First-principles data

ordered Sn0.625Si0.375 (space group No. 6) by MACE-MPA-0 (machine-learned potential) => mean atomic volume 29.1 Å³ per atom
ordered Mg0.25Cd0.75S (space group No. 215) by HSE06 hybrid DFT => theoretical lowest direct band-gap energy E_dir 2.674 eV
Ta4Au (space group No. 69) by PET-OMAD-S (machine-learned potential) => ΔHf -0.04 eV/atom
Cs5F4Br (space group No. 12) by HSE06 hybrid DFT => ΔHf -2.52 eV/atom
BaAgAuSe2 (space group No. 67), on the lattice of BaAgAuS2 by B1WC => theoretical band-gap energy 1.30 eV
calcium silicon nitride (space group No. 122) by PET-OMat-S+D3(BJ) (machine-learned potential) => VRH shear modulus G 71.68 GPa, Young's modulus (Voigt–Reuss–Hill average) 183.2 GPa, elastic stiffness coefficient c11 336.6 GPa, elastic stiffness coefficient c12 65.90 GPa, elastic stiffness coefficient c13 112.5 GPa, elastic stiffness coefficient c33 122.6 GPa
Ruddlesden-Popper Sr3Fe2O6 by rigid-ion Morse (force field) (remark: not the ground state; without LO-TO splitting) => highest optical phonon frequency at Γ 644 cm^-1
In2Al2SSe3 (space group No. 8) by DD-RSH-CAM => theoretical band-gap energy 2.46 eV
ZrNbSe4 (space group P2/m) by DFT-LDA => theoretical band-gap energy 0.00 eV
gallium niobate (space group No. 82) by GGA-PBEsol (remark: doubtful) => polycrystalline longitudinal sound velocity 5.305 km s⁻¹, elastic Debye temperature θD 293.6 K
ordered Rb0.5Na0.5Br (space group No. 129) by HSE06+BSE => BSE refractive index at 589 nm 1.789
KCs2P (space group No. 225) by HSE06 hybrid DFT => mean atomic volume 39.3 Å³ per atom
Mg4Au4Al3Ga (space group No. 215) by AM05 => mean atomic volume 19.8 Å³ per atom
Sc2HfTe4 (space group Cmmm) by vdW-DF2 => lowest zone-centre optic mode frequency (negative when imaginary) 41.53 cm^-1
LiPbNO (space group No. 160) by SevenNet-l3i5 (machine-learned potential) => mean atomic volume 15.3 Å³ per atom
AuCu2Zn (space group No. 123) by HSE06 hybrid DFT => DOS within ~0.2 eV of EF 0.275 states/eV per atom, Fermi-surface average of vF 10.67 10⁵ m/s
InAlN2 (space group P3m1), +1% biaxial strain in the (11-20) plane, other dimensions held by HSE06 hybrid DFT => theoretical band-gap energy 1.96 eV [measured: Al0.5In0.5N (alloy, wurtzite, P63mc): optical gap = 2.56 eV (film, sputtered on sapphire, degenerate n-type 10^20-10^21 cm-3, Burstein-Moss shifted)]
Ta2WCN2 (space group Pm) by GGA-PBEsol => polycrystalline longitudinal sound velocity 6.298 km s⁻¹, transverse acoustic velocity vT in polycrystalline form 3.560 km s⁻¹, elastic Debye temperature θD 527.7 K
Y2PdPtAu2Ag2 (space group No. 21) by HSE06 hybrid DFT => DOS within ~0.4 eV of EF 0.333 states/eV per atom, maximum zone-centre vibrational frequency of the computational cell 198.2 cm^-1, E_mix (ref. YPdAuAg and YPtAuAg, both I-4m2) -2.382 meV atom⁻¹
Hf3ZrTi2Au3Cu3 (space group No. 35), -1.2% uniaxial strain along [001] by r2SCAN meta-GGA => lowest zone-centre optic mode frequency (negative when imaginary) 52.72 cm^-1
SrBi2In2O7 (space group R32) by GGA-PBEsol => conduction-band effective mass 1.21 mₑ
RbNa2H2F (space group I4/mmm) by SevenNet-l3i5 (machine-learned potential) (remark: without LO-TO splitting) => highest optical phonon frequency at Γ 1009 cm^-1
LuZnPO (space group No. 166), -2.4% uniaxial strain along [1-100], other dimensions held by GGA-PBEsol => strain energy 5.897 meV atom⁻¹, uniaxial stress (+ tensile, − compressive) -5.201 GPa
WIr2Rh (space group Cmcm) by r2SCAN meta-GGA => mass density 19.48 g/cm^3, average nearest-neighbor distance ⟨dNN⟩ 2.698 Å, cell length a 5.504 Å, b lattice parameter 9.497 Å, unit-cell parameter c 4.379 Å, average nearest-neighbor distance around Ir (CN = 12) 2.725 Å